Relaxed structures from a DFT study of the ligand transfer F* + AlCl(CH3)2 → CH3* + AlFCl(CH3), which hands CH3 to a top Zn atom (originally bonded to 5 F; already with 1 CH3 in place of as many F) on ZnF2(110)

They can include metastable forms and reference structures, such as a clean host or a free molecule. Learned potentials proposed many of the starting structures, and made any amorphous part.

A slab (CF95H3Zn48), relaxed in r2SCAN+rVV10 with the first 40 atoms held:
147
Lattice="13.2354 0 0 6.6177 12.4841 0 0 0 25" pbc="T T F"
F 0.038 0 6
F 6.654 0 6
F 6.655 3.121 6
F 13.273 3.121 6
F 6.655 6.242 6
F 13.272 6.242 6
F 6.656 9.364 6
F 13.272 9.363 6
F 4.474 1.561 6.997
F 11.092 1.561 6.997
F 4.474 4.682 6.997
F 11.091 4.682 6.997
F 4.474 7.803 6.997
F 11.091 7.803 6.997
F 11.091 10.924 6.997
F 17.709 10.924 6.997
Zn 6.56 1.561 7.133
Zn 13.178 1.561 7.133
Zn 6.56 4.682 7.133
Zn 13.178 4.682 7.133
Zn 6.56 7.803 7.133
Zn 13.178 7.803 7.133
Zn 6.56 10.924 7.133
Zn 13.178 10.924 7.133
F 2.024 1.561 7.246
F 8.642 1.561 7.245
F 8.642 4.682 7.246
F 15.259 4.682 7.246
F 8.642 7.803 7.246
F 15.259 7.803 7.245
F 8.642 10.924 7.246
F 15.259 10.924 7.246
Zn 3.267 0 7.311
Zn 9.885 0 7.311
Zn 3.267 3.121 7.311
Zn 9.884 3.121 7.311
Zn 9.884 6.242 7.311
Zn 16.502 6.242 7.311
Zn 9.884 9.363 7.311
Zn 16.502 9.363 7.311
F 13.096 3.124 8.55
F 19.693 12.467 8.541
F 6.458 3.113 8.559
F 13.096 6.248 8.556
F 6.454 6.261 8.554
F 6.451 9.373 8.559
F 13.088 9.365 8.551
F 13.077 12.476 8.559
F 10.036 0 9.266
F 3.394 3.119 9.265
F 10.009 3.172 9.275
F 3.409 6.248 9.267
F 10.008 6.251 9.263
F 9.977 9.319 9.287
F 16.662 9.374 9.27
F 9.986 12.456 9.266
F 1.324 1.571 10.405
F 7.923 4.654 10.43
F 14.568 7.809 10.45
F 14.563 10.925 10.443
Zn 13.225 0.031 10.501
F 7.936 1.535 10.454
Zn 9.922 1.591 10.535
Zn 13.237 3.135 10.546
F 14.567 4.699 10.462
Zn 6.634 6.216 10.529
F 7.892 7.836 10.529
Zn 6.591 9.361 10.548
Zn 13.233 9.368 10.538
F 7.898 10.914 10.536
Zn 3.308 1.554 10.553
F 11.915 1.58 10.612
Zn 6.62 3.107 10.573
Zn 3.314 4.681 10.567
F 5.29 4.668 10.648
Zn 13.224 6.251 10.55
Zn 16.548 7.804 10.554
Zn 9.913 10.887 10.556
Zn 16.543 10.935 10.563
Zn 13.221 12.475 10.562
F 5.288 1.549 10.659
Zn 9.922 4.738 10.676
F 11.941 4.688 10.691
Zn 9.924 7.748 10.663
F 5.3 7.811 10.716
F 11.937 7.816 10.688
F 11.904 10.913 10.658
F 18.543 10.921 10.73
F 9.83 12.472 11.834
F 9.9 0.003 11.857
F 3.204 3.118 11.857
F 9.867 3.089 11.858
F 9.806 6.253 11.884
F 16.506 6.258 11.868
F 9.808 9.374 11.886
F 16.47 9.366 11.863
F 0.098 0.151 12.495
F 6.715 6.153 12.52
F 13.399 9.391 12.542
F 6.731 3.065 12.576
F 13.411 3.101 12.555
F 13.454 6.263 12.57
F 13.344 12.438 12.565
F 6.632 9.38 12.716
Zn 6.677 11.077 13.715
Zn 9.996 0.007 13.812
F 4.579 1.537 13.836
Zn 3.358 3.122 13.811
Zn 9.943 3.153 13.819
Zn 3.448 6.252 13.815
Zn 6.748 7.633 13.808
Zn 9.908 9.313 13.849
Zn 16.544 9.355 13.809
Zn 9.977 12.479 13.787
F 11.286 4.616 13.922
F 4.61 4.666 13.887
Zn 13.329 4.662 13.898
F 11.188 7.845 13.933
Zn 13.261 7.831 13.888
Zn 6.673 1.529 13.997
F 11.217 1.576 13.961
F 4.662 7.881 13.987
F 11.155 10.882 13.968
Zn 13.264 10.913 13.999
F 17.879 10.88 13.966
F 8.661 11.012 14.007
F 8.74 1.503 14.091
F 2.136 1.568 14.131
Zn 13.289 1.613 14.055
Zn 6.731 4.587 14.083
F 15.389 4.722 14.113
F 15.398 7.75 14.111
F 15.401 10.934 14.104
F 8.671 4.477 14.222
F 8.386 8.368 14.492
F 6.492 6.241 15.098
F 12.954 6.25 15.087
F 13.314 9.328 15.104
F 19.806 12.428 15.071
F 13.176 12.452 15.14
F 6.416 3.03 15.183
F 13.316 3.176 15.16
Zn 10.854 6.167 15.183
H 8.696 6.316 16.452
C 9.745 6.339 16.743
H 9.958 7.279 17.254
H 9.941 5.52 17.435

A slab (AlC3ClF95H9Zn48), relaxed in r2SCAN+rVV10 with the first 40 atoms held:
157
Lattice="13.2354 0 0 6.6177 12.4841 0 0 0 25" pbc="T T F"
F 0.038 0 6
F 6.654 0 6
F 6.655 3.121 6
F 13.273 3.121 6
F 6.655 6.242 6
F 13.272 6.242 6
F 6.656 9.364 6
F 13.272 9.363 6
F 4.474 1.561 6.997
F 11.092 1.561 6.997
F 4.474 4.682 6.997
F 11.091 4.682 6.997
F 4.474 7.803 6.997
F 11.091 7.803 6.997
F 11.091 10.924 6.997
F 17.709 10.924 6.997
Zn 6.56 1.561 7.133
Zn 13.178 1.561 7.133
Zn 6.56 4.682 7.133
Zn 13.178 4.682 7.133
Zn 6.56 7.803 7.133
Zn 13.178 7.803 7.133
Zn 6.56 10.924 7.133
Zn 13.178 10.924 7.133
F 2.024 1.561 7.246
F 8.642 1.561 7.245
F 8.642 4.682 7.246
F 15.259 4.682 7.246
F 8.642 7.803 7.246
F 15.259 7.803 7.245
F 8.642 10.924 7.246
F 15.259 10.924 7.246
Zn 3.267 0 7.311
Zn 9.885 0 7.311
Zn 3.267 3.121 7.311
Zn 9.884 3.121 7.311
Zn 9.884 6.242 7.311
Zn 16.502 6.242 7.311
Zn 9.884 9.363 7.311
Zn 16.502 9.363 7.311
F 13.087 3.136 8.549
F 6.463 6.261 8.546
F 13.084 9.351 8.549
F 13.07 12.477 8.545
F 19.684 12.469 8.528
F 6.47 3.123 8.553
F 13.087 6.247 8.563
F 6.463 9.362 8.556
F 3.372 3.157 9.267
F 10.016 3.173 9.266
F 3.384 6.252 9.294
F 9.979 6.255 9.319
F 9.981 9.312 9.276
F 16.647 9.327 9.271
F 9.991 12.471 9.256
F 16.669 12.476 9.252
F 7.934 1.538 10.416
F 1.321 1.566 10.365
F 14.564 10.935 10.391
Zn 13.228 0.03 10.487
Zn 3.305 1.567 10.53
Zn 9.919 1.572 10.508
Zn 13.231 3.128 10.534
F 7.94 4.666 10.451
F 14.549 4.711 10.513
Zn 6.608 6.211 10.507
F 14.553 7.793 10.514
Zn 6.601 9.361 10.539
Zn 13.233 9.377 10.524
F 7.901 10.915 10.489
Zn 9.914 10.91 10.521
Zn 16.547 10.919 10.525
Zn 13.227 12.478 10.549
F 5.286 1.542 10.628
F 11.91 1.568 10.602
Zn 6.616 3.104 10.56
Zn 3.306 4.706 10.636
F 5.288 4.659 10.617
Zn 13.214 6.25 10.56
F 7.909 7.816 10.56
Zn 16.542 7.774 10.637
F 11.901 10.927 10.63
Zn 9.916 4.726 10.694
F 11.914 4.696 10.693
F 5.312 7.816 10.717
Zn 9.921 7.762 10.693
F 11.917 7.809 10.689
F 18.551 10.924 10.703
F 3.224 3.086 11.841
F 9.834 3.062 11.822
F 9.789 9.416 11.837
F 16.5 9.403 11.835
F 9.81 12.481 11.832
F 16.493 12.473 11.835
F 3.314 6.246 11.975
F 9.822 6.254 12.051
F 0.147 0.129 12.479
F 13.407 3.032 12.515
F 6.708 6.121 12.481
F 13.406 9.486 12.498
F 6.7 3.046 12.552
F 13.329 6.244 12.618
F 13.369 12.469 12.55
F 6.646 9.41 12.697
F 11.286 7.947 13.637
F 11.297 4.537 13.688
Zn 6.678 7.645 13.727
Zn 6.676 11.082 13.718
Zn 3.323 0.008 13.785
Zn 3.367 3.11 13.798
Zn 9.981 3.082 13.782
Zn 13.27 7.878 13.823
F 15.318 7.858 13.839
Zn 9.977 9.374 13.796
Zn 16.567 9.366 13.788
Zn 16.591 12.467 13.789
F 4.583 1.534 13.877
F 11.231 1.507 13.915
F 8.688 4.515 13.945
F 4.61 4.633 13.867
Zn 13.282 4.623 13.852
F 15.311 4.605 13.939
F 4.681 7.929 13.926
F 11.168 10.953 13.95
Zn 6.673 1.539 13.991
Zn 13.294 1.593 14.029
Zn 6.678 4.6 14.029
Zn 3.366 6.24 14.037
Zn 13.279 10.943 13.981
F 17.891 10.895 13.956
F 8.759 1.517 14.094
F 2.126 1.557 14.149
F 8.543 8.116 14.096
F 8.669 10.949 14.059
F 15.402 10.929 14.122
Zn 10.016 6.202 14.191
F 6.597 6.263 15.046
F 13.183 3.161 15.118
F 13.232 9.346 15.068
F 6.606 12.424 15.072
F 13.22 12.469 15.136
F 6.552 3.058 15.169
F 13.47 6.257 15.242
C 10.193 6.379 16.125
Cl 16.448 6.404 16.315
H 10.649 7.333 16.401
H 10.824 5.58 16.522
H 9.211 6.311 16.594
Al 14.196 6.244 16.908
H 14.505 3.69 17.146
H 13.987 8.796 17.261
C 14.022 4.488 17.712
H 12.979 4.192 17.849
C 13.765 7.893 17.83
H 12.703 7.93 18.091
H 14.481 4.511 18.706
H 14.322 7.943 18.771

A slab (AlC3ClF95H9Zn48), relaxed in r2SCAN+rVV10 with the first 40 atoms held:
157
Lattice="13.2354 0 0 6.6177 12.4841 0 0 0 25" pbc="T T F"
F 0.038 0 6
F 6.654 0 6
F 6.655 3.121 6
F 13.273 3.121 6
F 6.655 6.242 6
F 13.272 6.242 6
F 6.656 9.364 6
F 13.272 9.363 6
F 4.474 1.561 6.997
F 11.092 1.561 6.997
F 4.474 4.682 6.997
F 11.091 4.682 6.997
F 4.474 7.803 6.997
F 11.091 7.803 6.997
F 11.091 10.924 6.997
F 17.709 10.924 6.997
Zn 6.56 1.561 7.133
Zn 13.178 1.561 7.133
Zn 6.56 4.682 7.133
Zn 13.178 4.682 7.133
Zn 6.56 7.803 7.133
Zn 13.178 7.803 7.133
Zn 6.56 10.924 7.133
Zn 13.178 10.924 7.133
F 2.024 1.561 7.246
F 8.642 1.561 7.245
F 8.642 4.682 7.246
F 15.259 4.682 7.246
F 8.642 7.803 7.246
F 15.259 7.803 7.245
F 8.642 10.924 7.246
F 15.259 10.924 7.246
Zn 3.267 0 7.311
Zn 9.885 0 7.311
Zn 3.267 3.121 7.311
Zn 9.884 3.121 7.311
Zn 9.884 6.242 7.311
Zn 16.502 6.242 7.311
Zn 9.884 9.363 7.311
Zn 16.502 9.363 7.311
F 13.093 3.123 8.541
F 13.094 6.259 8.55
F 19.695 12.464 8.539
F 6.458 3.115 8.553
F 6.458 6.262 8.554
F 6.452 9.372 8.562
F 13.091 9.365 8.554
F 13.076 12.467 8.551
F 3.392 3.116 9.259
F 10.007 3.174 9.27
F 3.386 6.284 9.271
F 10.013 6.255 9.264
F 9.985 9.318 9.288
F 16.626 9.373 9.297
F 16.629 12.448 9.269
F 9.993 12.452 9.267
F 7.929 1.549 10.426
F 1.325 1.564 10.394
F 7.928 4.662 10.425
F 14.558 4.686 10.43
Zn 6.6 0.007 10.529
Zn 13.22 0.025 10.498
Zn 9.92 1.587 10.506
Zn 13.235 3.124 10.538
Zn 3.309 4.685 10.534
Zn 6.627 6.219 10.53
Zn 13.218 6.237 10.524
F 7.894 7.836 10.534
F 14.549 7.824 10.521
Zn 13.222 9.369 10.54
F 7.901 10.91 10.536
F 14.544 10.911 10.513
Zn 3.303 1.553 10.557
F 5.281 1.563 10.634
F 11.914 1.575 10.593
Zn 6.619 3.117 10.57
F 5.288 4.67 10.63
Zn 16.541 7.829 10.625
Zn 6.585 9.359 10.553
Zn 9.911 10.887 10.554
Zn 16.536 10.911 10.634
Zn 9.92 4.739 10.679
F 11.932 4.674 10.663
Zn 9.92 7.747 10.658
F 5.3 7.81 10.721
F 11.941 7.82 10.704
F 11.907 10.91 10.671
F 18.542 10.919 10.732
F 9.891 0.043 11.832
F 3.199 3.12 11.847
F 16.488 6.219 11.844
F 9.846 12.466 11.839
F 9.864 3.088 11.852
F 9.839 6.259 11.892
F 9.829 9.372 11.887
F 16.482 9.364 11.967
F 6.678 0.033 12.52
F 0.122 0.159 12.487
F 13.4 3.083 12.548
F 6.739 6.133 12.519
F 13.395 6.185 12.529
F 6.735 3.083 12.575
F 13.302 9.395 12.628
F 6.648 9.385 12.717
Zn 6.668 11.081 13.704
Zn 9.989 0.023 13.789
F 4.577 1.533 13.839
Zn 3.357 3.117 13.801
Zn 9.931 3.152 13.812
Zn 3.432 6.234 13.793
Zn 6.717 7.629 13.802
Zn 13.272 7.764 13.804
Zn 9.889 9.31 13.844
Zn 9.98 12.473 13.793
Zn 13.327 4.625 13.891
F 4.608 4.652 13.885
F 15.302 7.68 13.948
F 4.66 7.803 13.859
Zn 13.261 10.985 13.873
F 15.312 11.001 13.909
F 17.876 10.959 13.866
Zn 6.667 1.561 13.998
F 11.214 1.594 13.959
F 11.278 4.621 13.95
F 11.261 7.93 14.019
Zn 16.547 9.362 14.004
F 11.181 10.867 13.995
F 8.674 11.003 14.008
F 8.727 1.511 14.096
F 2.137 1.562 14.126
Zn 13.287 1.598 14.057
Zn 6.732 4.601 14.089
F 15.377 4.705 14.11
F 8.675 4.478 14.254
F 8.393 8.325 14.46
F 6.502 6.245 15.109
F 12.962 6.245 15.055
F 6.595 12.419 15.071
F 13.141 12.442 15.098
F 6.414 3.042 15.194
F 13.309 3.16 15.165
Zn 10.868 6.139 15.212
F 13.506 9.344 15.25
Cl 16.489 9.333 16.309
H 8.739 6.34 16.514
C 9.79 6.48 16.762
Al 14.247 9.323 16.907
H 14.328 6.749 17.15
H 9.941 7.504 17.108
H 14.324 11.877 17.233
H 10.065 5.8 17.569
C 13.896 7.587 17.7
H 12.822 7.392 17.783
C 13.911 11.023 17.773
H 12.841 11.218 17.891
H 14.301 7.552 18.717
H 14.346 11.022 18.777

A slab (AlC3ClF95H9Zn48), relaxed in r2SCAN+rVV10 with the first 40 atoms held:
157
Lattice="13.2354 0 0 6.6177 12.4841 0 0 0 25" pbc="T T F"
F 0.038 0 6
F 6.654 0 6
F 6.655 3.121 6
F 13.273 3.121 6
F 6.655 6.242 6
F 13.272 6.242 6
F 6.656 9.364 6
F 13.272 9.363 6
F 4.474 1.561 6.997
F 11.092 1.561 6.997
F 4.474 4.682 6.997
F 11.091 4.682 6.997
F 4.474 7.803 6.997
F 11.091 7.803 6.997
F 11.091 10.924 6.997
F 17.709 10.924 6.997
Zn 6.56 1.561 7.133
Zn 13.178 1.561 7.133
Zn 6.56 4.682 7.133
Zn 13.178 4.682 7.133
Zn 6.56 7.803 7.133
Zn 13.178 7.803 7.133
Zn 6.56 10.924 7.133
Zn 13.178 10.924 7.133
F 2.024 1.561 7.246
F 8.642 1.561 7.245
F 8.642 4.682 7.246
F 15.259 4.682 7.246
F 8.642 7.803 7.246
F 15.259 7.803 7.245
F 8.642 10.924 7.246
F 15.259 10.924 7.246
Zn 3.267 0 7.311
Zn 9.885 0 7.311
Zn 3.267 3.121 7.311
Zn 9.884 3.121 7.311
Zn 9.884 6.242 7.311
Zn 16.502 6.242 7.311
Zn 9.884 9.363 7.311
Zn 16.502 9.363 7.311
F 6.468 3.124 8.548
F 13.083 3.125 8.549
F 6.466 6.268 8.547
F 13.075 12.468 8.54
F 19.685 12.46 8.535
F 13.083 6.255 8.551
F 6.466 9.362 8.563
F 13.083 9.364 8.554
F 3.392 3.122 9.257
F 10.01 3.176 9.259
F 3.402 6.254 9.268
F 9.966 6.284 9.326
F 9.97 9.325 9.3
F 16.661 9.368 9.268
F 9.995 12.432 9.266
F 16.651 12.465 9.26
F 7.933 1.547 10.388
F 1.32 1.574 10.37
F 14.565 4.686 10.416
Zn 6.612 0 10.517
Zn 13.234 0.031 10.492
Zn 3.301 1.557 10.529
Zn 9.921 1.571 10.499
F 7.93 4.67 10.461
Zn 6.612 6.214 10.505
Zn 13.225 6.241 10.531
F 14.563 7.825 10.453
Zn 13.228 9.362 10.549
F 7.895 10.908 10.542
F 14.561 10.906 10.45
F 5.283 1.54 10.609
F 11.91 1.57 10.603
Zn 6.612 3.107 10.556
Zn 13.228 3.132 10.559
Zn 3.301 4.68 10.568
F 5.277 4.663 10.586
F 7.898 7.822 10.61
Zn 16.544 7.801 10.554
Zn 6.602 9.364 10.551
Zn 9.924 10.888 10.598
Zn 16.546 10.924 10.561
Zn 9.919 4.73 10.682
F 11.915 4.689 10.657
F 5.301 7.824 10.704
F 11.932 7.82 10.702
F 11.932 10.911 10.692
F 18.543 10.92 10.723
Zn 9.924 7.795 10.754
F 3.178 0.03 11.821
F 9.825 3.049 11.799
F 3.231 3.117 11.852
F 16.499 6.259 11.876
F 9.837 9.418 11.929
F 16.482 9.362 11.862
F 16.486 12.472 11.854
F 9.841 6.243 12.029
F 6.818 0.04 12.498
F 0.103 0.155 12.479
F 6.618 3.05 12.548
F 13.457 3.087 12.548
F 6.593 6.105 12.481
F 13.482 6.218 12.499
F 13.48 9.387 12.621
F 6.546 9.4 12.748
F 11.295 4.51 13.613
F 11.301 7.912 13.628
Zn 6.683 7.629 13.72
F 11.246 11.014 13.715
Zn 6.672 11.103 13.713
Zn 3.329 0.011 13.779
Zn 3.342 3.123 13.809
Zn 9.972 3.096 13.768
F 8.624 4.476 13.812
Zn 3.333 6.241 13.832
Zn 13.253 7.755 13.847
Zn 16.577 9.357 13.8
Zn 13.274 10.987 13.835
Zn 16.573 12.473 13.808
F 11.219 1.513 13.921
F 4.575 1.557 13.894
F 8.565 8.013 13.896
Zn 6.665 1.57 13.982
Zn 13.285 1.618 14.036
Zn 6.671 4.614 14.041
F 4.575 4.693 13.953
Zn 13.253 4.667 13.959
F 4.621 7.835 14
Zn 10.006 9.371 14.016
F 17.856 10.891 13.995
F 8.657 10.991 13.957
F 8.747 1.522 14.108
F 2.123 1.567 14.138
F 15.359 4.682 14.098
F 15.359 7.819 14.124
F 15.367 10.9 14.117
Zn 10.008 6.222 14.153
F 6.577 6.278 15.065
F 13.234 6.27 15.051
F 19.821 12.435 15.068
F 13.236 12.452 15.062
F 6.518 3.074 15.18
F 13.226 3.149 15.171
F 13.131 9.417 15.248
C 9.949 6.012 16.083
H 10.069 4.957 16.349
Cl 10.225 9.605 16.311
H 8.986 6.352 16.465
H 10.746 6.572 16.569
Al 12.445 9.502 16.938
H 12.883 6.951 17.217
H 12.347 12.062 17.352
H 13.934 11.424 17.736
C 12.863 11.201 17.777
C 12.838 7.836 17.851
H 13.805 7.926 18.36
H 12.095 7.645 18.631
H 12.598 11.142 18.838

A slab (CF95H3Zn48), relaxed in r2SCAN+rVV10 with the first 40 atoms held:
147
Lattice="13.2354 0 0 6.6177 12.4841 0 0 0 25" pbc="T T F"
F 0.038 0 6
F 6.654 0 6
F 6.655 3.121 6
F 13.273 3.121 6
F 6.655 6.242 6
F 13.272 6.242 6
F 6.656 9.364 6
F 13.272 9.363 6
F 4.474 1.561 6.997
F 11.092 1.561 6.997
F 4.474 4.682 6.997
F 11.091 4.682 6.997
F 4.474 7.803 6.997
F 11.091 7.803 6.997
F 11.091 10.924 6.997
F 17.709 10.924 6.997
Zn 6.56 1.561 7.133
Zn 13.178 1.561 7.133
Zn 6.56 4.682 7.133
Zn 13.178 4.682 7.133
Zn 6.56 7.803 7.133
Zn 13.178 7.803 7.133
Zn 6.56 10.924 7.133
Zn 13.178 10.924 7.133
F 2.024 1.561 7.246
F 8.642 1.561 7.245
F 8.642 4.682 7.246
F 15.259 4.682 7.246
F 8.642 7.803 7.246
F 15.259 7.803 7.245
F 8.642 10.924 7.246
F 15.259 10.924 7.246
Zn 3.267 0 7.311
Zn 9.885 0 7.311
Zn 3.267 3.121 7.311
Zn 9.884 3.121 7.311
Zn 9.884 6.242 7.311
Zn 16.502 6.242 7.311
Zn 9.884 9.363 7.311
Zn 16.502 9.363 7.311
F 13.095 3.124 8.549
F 19.692 12.467 8.541
F 6.458 3.113 8.56
F 13.095 6.247 8.556
F 6.454 6.261 8.554
F 6.451 9.373 8.559
F 13.087 9.365 8.551
F 13.076 12.476 8.559
F 10.035 0 9.266
F 3.394 3.12 9.265
F 10.009 3.17 9.276
F 3.409 6.248 9.267
F 10.008 6.252 9.263
F 9.976 9.318 9.287
F 16.661 9.374 9.27
F 9.986 12.456 9.266
F 1.324 1.572 10.406
F 7.923 4.654 10.429
F 14.563 10.925 10.445
Zn 13.225 0.031 10.5
F 7.936 1.535 10.456
Zn 9.922 1.59 10.536
Zn 13.235 3.135 10.546
F 14.567 4.699 10.464
Zn 6.633 6.215 10.529
F 7.891 7.835 10.53
F 14.568 7.808 10.453
Zn 6.591 9.36 10.547
Zn 13.233 9.369 10.539
F 7.898 10.914 10.535
Zn 3.308 1.555 10.553
F 11.914 1.579 10.611
Zn 6.62 3.107 10.574
Zn 3.313 4.682 10.566
F 5.289 4.667 10.648
Zn 13.223 6.251 10.551
Zn 16.547 7.805 10.554
Zn 9.913 10.887 10.555
Zn 16.543 10.936 10.564
Zn 13.221 12.475 10.562
F 5.288 1.549 10.659
Zn 9.921 4.738 10.674
F 11.94 4.689 10.689
Zn 9.924 7.747 10.663
F 5.3 7.811 10.717
F 11.937 7.815 10.688
F 11.903 10.913 10.657
F 18.543 10.921 10.729
F 9.828 12.473 11.832
F 9.899 0.003 11.859
F 3.204 3.118 11.857
F 9.868 3.09 11.86
F 9.804 6.251 11.883
F 16.505 6.258 11.868
F 9.808 9.373 11.885
F 16.469 9.366 11.863
F 0.097 0.149 12.493
F 6.714 6.15 12.521
F 13.4 9.391 12.544
F 6.734 3.067 12.577
F 13.41 3.102 12.553
F 13.454 6.261 12.573
F 13.346 12.437 12.566
F 6.629 9.38 12.716
Zn 6.677 11.076 13.715
Zn 9.995 0.008 13.813
F 4.579 1.537 13.837
Zn 3.359 3.123 13.81
Zn 9.942 3.155 13.82
Zn 3.448 6.253 13.815
Zn 6.746 7.633 13.805
Zn 9.909 9.313 13.847
Zn 16.543 9.356 13.808
Zn 9.976 12.479 13.784
F 11.286 4.615 13.934
F 4.611 4.667 13.889
Zn 13.331 4.661 13.899
F 11.187 7.842 13.928
Zn 13.26 7.831 13.891
Zn 6.672 1.528 13.997
F 11.217 1.577 13.963
F 4.66 7.881 13.986
F 11.154 10.883 13.963
Zn 13.263 10.912 14.002
F 17.878 10.882 13.967
F 8.661 11.011 14.002
F 8.74 1.504 14.09
F 2.136 1.567 14.126
Zn 13.29 1.611 14.051
Zn 6.732 4.588 14.087
F 15.39 4.725 14.113
F 15.396 7.751 14.111
F 15.4 10.934 14.105
F 8.672 4.479 14.234
F 8.385 8.368 14.486
F 6.491 6.245 15.098
F 12.955 6.249 15.092
F 13.303 9.328 15.108
F 19.808 12.428 15.07
F 13.177 12.452 15.14
F 6.414 3.029 15.183
F 13.331 3.173 15.158
Zn 10.859 6.168 15.19
H 8.711 6.369 16.466
C 9.762 6.383 16.752
H 9.993 7.329 17.243
H 9.949 5.575 17.46

A slab (C2F94H6Zn48), relaxed in r2SCAN+rVV10 with the first 40 atoms held:
150
Lattice="13.2354 0 0 6.6177 12.4841 0 0 0 25" pbc="T T F"
F 0.038 0 6
F 6.654 0 6
F 6.655 3.121 6
F 13.273 3.121 6
F 6.655 6.242 6
F 13.272 6.242 6
F 6.656 9.364 6
F 13.272 9.363 6
F 4.474 1.561 6.997
F 11.092 1.561 6.997
F 4.474 4.682 6.997
F 11.091 4.682 6.997
F 4.474 7.803 6.997
F 11.091 7.803 6.997
F 11.091 10.924 6.997
F 17.709 10.924 6.997
Zn 6.56 1.561 7.133
Zn 13.178 1.561 7.133
Zn 6.56 4.682 7.133
Zn 13.178 4.682 7.133
Zn 6.56 7.803 7.133
Zn 13.178 7.803 7.133
Zn 6.56 10.924 7.133
Zn 13.178 10.924 7.133
F 2.024 1.561 7.246
F 8.642 1.561 7.245
F 8.642 4.682 7.246
F 15.259 4.682 7.246
F 8.642 7.803 7.246
F 15.259 7.803 7.245
F 8.642 10.924 7.246
F 15.259 10.924 7.246
Zn 3.267 0 7.311
Zn 9.885 0 7.311
Zn 3.267 3.121 7.311
Zn 9.884 3.121 7.311
Zn 9.884 6.242 7.311
Zn 16.502 6.242 7.311
Zn 9.884 9.363 7.311
Zn 16.502 9.363 7.311
F 6.44 6.235 8.536
F 13.113 6.229 8.531
F 6.447 9.358 8.541
F 13.097 9.377 8.539
F 6.429 0.009 8.558
F 13.062 0.002 8.556
F 6.464 3.125 8.556
F 13.069 3.118 8.551
F 10.031 0.041 9.264
F 3.407 3.108 9.263
F 9.998 3.16 9.308
F 3.412 6.238 9.263
F 9.99 6.218 9.308
F 9.999 9.352 9.28
F 16.648 9.366 9.26
F 10.032 12.466 9.268
F 1.315 1.55 10.412
F 14.567 4.669 10.4
F 7.921 7.791 10.415
F 14.58 7.806 10.413
F 7.913 10.938 10.414
F 14.559 10.953 10.36
F 7.917 1.551 10.456
Zn 6.627 3.116 10.544
Zn 13.225 3.115 10.534
Zn 3.311 4.672 10.54
F 7.936 4.687 10.484
Zn 6.621 6.234 10.501
Zn 13.26 6.242 10.51
F 11.944 7.794 10.499
Zn 16.558 7.804 10.54
Zn 6.629 9.363 10.521
Zn 13.252 9.373 10.527
Zn 16.54 10.934 10.525
Zn 13.208 0.005 10.557
Zn 3.298 1.554 10.553
Zn 9.906 1.596 10.607
Zn 9.938 7.797 10.613
Zn 9.902 10.907 10.579
Zn 13.207 12.476 10.552
F 5.284 1.573 10.683
F 11.9 1.572 10.693
F 5.292 4.671 10.655
Zn 9.931 4.707 10.724
F 11.927 4.707 10.669
F 5.299 7.798 10.663
F 11.898 10.887 10.7
F 18.529 10.906 10.669
F 3.192 0.013 11.845
F 16.458 12.441 11.832
F 3.204 3.138 11.866
F 16.479 6.238 11.852
F 16.485 9.346 11.856
F 9.64 9.381 11.882
F 9.745 3.099 11.96
F 9.702 6.33 11.983
F 13.467 3.075 12.517
F 6.632 6.216 12.519
F 13.632 6.233 12.51
F 6.745 9.302 12.534
F 13.692 9.489 12.485
F 13.317 12.477 12.55
F 6.747 3.168 12.562
F 6.75 12.454 12.56
F 11.549 8.053 12.982
F 11.242 4.78 13.321
F 11.186 1.528 13.804
Zn 3.24 3.101 13.815
Zn 13.181 4.672 13.826
Zn 16.47 6.211 13.786
Zn 6.542 7.772 13.837
Zn 13.357 7.89 13.776
Zn 10.053 9.263 13.831
Zn 16.534 9.358 13.798
F 11.207 10.9 13.773
Zn 16.619 12.439 13.786
Zn 9.968 12.466 13.794
F 4.549 1.585 13.882
Zn 6.554 4.649 13.91
Zn 10.625 6.533 13.868
F 17.856 10.848 13.898
F 8.663 1.356 14.004
Zn 6.66 1.533 14.002
Zn 13.222 1.552 13.986
Zn 9.889 3.138 13.984
F 4.502 4.686 13.975
F 4.527 7.755 13.959
Zn 6.717 10.909 13.985
Zn 13.279 10.945 13.962
F 8.762 10.932 14.101
F 2.087 1.537 14.152
F 15.263 4.687 14.174
F 15.331 7.776 14.21
F 15.381 10.898 14.206
F 12.54 6.363 14.83
F 13.077 3.187 15.047
F 6.913 6.231 14.965
F 6.733 9.25 15.049
F 13.103 9.333 15.036
F 6.556 3.146 15.092
F 13.067 12.462 15.137
F 19.772 12.464 15.123
C 9.647 7.846 15.253
H 9.218 6.834 15.388
C 9.451 4.079 15.628
H 8.654 4.823 15.597
H 8.756 8.415 15.554
H 10.361 4.549 16.014
H 10.406 7.97 16.029
H 9.126 3.328 16.35
